iron (space group Fm-3m, No. 225), parallel spins by MS-B86bl -> net magnetic moment 0.77 μB/atom; vs experiment: Fe (Im-3m): saturation moment per atom 2.22 μB (ground state)